- CsErP4O12 (#14): r2SCAN elastic constant (C11) 104 GPa, elastic constant (C12) 41.4 GPa, elastic constant (C13) 36.4 GPa, elastic constant (C22) 127 GPa, elastic constant (C23) 54.5 GPa, elastic constant (C33) 137 GPa
- La2Zn2Al (C2/m): r2SCAN elastic constant (C44) 40.7 GPa, elastic constant (C55) 8.3 GPa, elastic constant (C66) 24.6 GPa, elastic constant (C15) -5.9 GPa, elastic constant (C25) 0.8 GPa, elastic constant (C35) -1.0 GPa
- intermetallic CaAg5Al7 (#44): r2SCAN elastic constant (C44) 47.2 GPa, elastic constant (C55) 52.9 GPa, elastic constant (C66) 51.3 GPa
- intermetallic SrRhIr2Ga4 (#166): r2SCAN elastic constant (C11) 237 GPa, elastic constant (C12) 99.4 GPa, elastic constant (C13) 53.8 GPa, elastic constant (C33) 131 GPa, elastic constant (C44) 51.3 GPa, elastic constant (C14) -24.0 GPa
- MgNiBN (#129): r2SCAN elastic constant (C11) 243 GPa, elastic constant (C12) 125 GPa, elastic constant (C13) 117 GPa, elastic constant (C33) 327 GPa, elastic constant (C44) 95.2 GPa, elastic constant (C66) 123 GPa
- intermetallic Ba2In2Al (#12): r2SCAN elastic constant (C44) 29.1 GPa, elastic constant (C55) 16.0 GPa, elastic constant (C66) 11.2 GPa, elastic constant (C15) -4.6 GPa, elastic constant (C25) 7.2 GPa, elastic constant (C35) -1.4 GPa
- erbium antimonide (Er5Sb3) (#193): r²SCAN+rVV10 elastic constant (C11) 146 GPa, elastic constant (C12) 66.2 GPa, elastic constant (C13) 35.3 GPa, elastic constant (C33) 136 GPa, elastic constant (C44) 41.0 GPa
- intermetallic BaIr2Ga5 (#71): r2SCAN elastic constant (C11) 123 GPa, elastic constant (C12) 46.9 GPa, elastic constant (C13) -0.8 GPa, elastic constant (C22) 120 GPa, elastic constant (C23) 24.1 GPa, elastic constant (C33) 66.6 GPa
- Al2Si2O5(OH)4 (#9): r²SCAN+rVV10 elastic constant (C46) 2.3 GPa
- Pr3GeO5(PO4) (#14): r2SCAN elastic constant (C44) 48.4 GPa, elastic constant (C55) 37.3 GPa, elastic constant (C66) 58.3 GPa, elastic constant (C15) -12.0 GPa, elastic constant (C25) -9.5 GPa, elastic constant (C35) -28.8 GPa
- intermetallic La2AgIn2 (#12): r2SCAN elastic constant (C44) 32.5 GPa, elastic constant (C55) 18.7 GPa, elastic constant (C66) 23.2 GPa, elastic constant (C15) 2.8 GPa, elastic constant (C25) 0.3 GPa, elastic constant (C35) -1.2 GPa
- CaCu8As4 (I4/m): r2SCAN elastic constant (C16) 2.4 GPa
- barium nickel iridium oxide (BaNiIrO6) (#149): r²SCAN+U elastic constant (C11) 195 GPa, elastic constant (C12) 90.3 GPa, elastic constant (C13) 65.7 GPa, elastic constant (C33) 137 GPa, elastic constant (C44) 35.3 GPa, elastic constant (C15) -15.8 GPa
- Y3PN5 (I4/mcm): r2SCAN elastic constant (C11) 237 GPa, elastic constant (C12) 125 GPa, elastic constant (C13) 117 GPa, elastic constant (C33) 323 GPa, elastic constant (C44) 99.0 GPa, elastic constant (C66) 72.7 GPa
- Ca3C3Cl2 (#63): r2SCAN elastic constant (C44) 19.9 GPa, elastic constant (C55) 10.7 GPa, elastic constant (C66) 30.1 GPa
- Ti3TaGe2C2 (#156): r2SCAN elastic constant (C11) 294 GPa, elastic constant (C12) 125 GPa, elastic constant (C13) 116 GPa, elastic constant (C33) 328 GPa, elastic constant (C44) 138 GPa, elastic constant (C14) -4.0 GPa
- Pb3P2S8 (#198): r²SCAN+rVV10 elastic constant (C11) 38.4 GPa, elastic constant (C12) 18.9 GPa, elastic constant (C44) 15.8 GPa
- nickel palladium platinum silicide (Ni2PdPtSi2) (#99): r2SCAN elastic constant (C11) 275 GPa, elastic constant (C12) 185 GPa, elastic constant (C13) 165 GPa, elastic constant (C33) 384 GPa, elastic constant (C44) 79.0 GPa, elastic constant (C66) 105 GPa
- RbSb2F7 (#14): r²SCAN+rVV10 elastic constant (C46) 2.2 GPa
- intermetallic Sc2PtCu2 (#71): r2SCAN elastic constant (C44) 25.9 GPa, elastic constant (C55) 40.7 GPa, elastic constant (C66) 85.7 GPa
- horváthite-(Y) (NaY(CO3)F2): r2SCAN elastic constant (C44) 16.5 GPa, elastic constant (C55) 34.8 GPa, elastic constant (C66) 7.1 GPa
- chromium aluminum carbide (Cr3AlC) (#221): r2SCAN elastic constant (C11) 382 GPa, elastic constant (C12) 49.3 GPa, elastic constant (C44) 122 GPa
- barium ruthenium gallium carbide (BaRu2Ga2C) (#123): r2SCAN elastic constant (C11) 292 GPa, elastic constant (C12) 116 GPa, elastic constant (C13) 49.8 GPa, elastic constant (C33) 105 GPa, elastic constant (C44) 80.3 GPa, elastic constant (C66) 113 GPa
- barium lanthanum telluride (BaLaTe4) (#12): r²SCAN+rVV10 elastic constant (C11) 46.8 GPa, elastic constant (C12) 20.1 GPa, elastic constant (C13) 28.1 GPa, elastic constant (C22) 111 GPa, elastic constant (C23) 22.4 GPa, elastic constant (C33) 50.8 GPa